Hf₂ZrS₄Se₂ [C2, No. 5], 2D sheet, thickness 1 layer by r²SCAN+D3(BJ) -> formation energy -1.7 eV/atom
LuPtSn [P-62m], (10-10) surface, 12.8 Å film by vdW-DF2 (remark: doubtful: it includes the strain energy of another functional's geometry) -> surface energy 0.9 J/m2